Computed values

cubic diamond (carbon), Au_C, charge +2, spin 1/2, about C3v symmetry, nucleus: C with 4 C at 1.52 to 1.54 Å, 5.46 Å from the atom with the most spin, mean of 3 alike by HSE06 hybrid DFT -> ¹³C Fermi contact term a 8.04 MHz, anisotropic ¹³C HFC A_aniso (A∥ = A_iso + 2A_aniso) 1.33 MHz, Voronoi spin population of the atom 0.009 electrons, atomic s spin population ρ_s (PAW sphere) 0.001 electrons, spin-up minus spin-down p occupation in the atom's PAW sphere 0.006 electrons
4H-SiC in P63mc, Os on Si's site, 4H polytype, charge +1, spin 1/2, on the quasi-cubic site of Si, about Cs symmetry, nucleus: C with 3 Si at 1.90 Å and 1 Os at 1.97 Å, 1.97 Å from the atom with the most spin by r²SCAN on HSE06 geometries (remark: in a test radical the isotropic part was over 25% off the all-electron value) -> ¹³C Fermi contact term a -3.95 MHz, anisotropic ¹³C HFC A_aniso (A∥ = A_iso + 2A_aniso) 3.44 MHz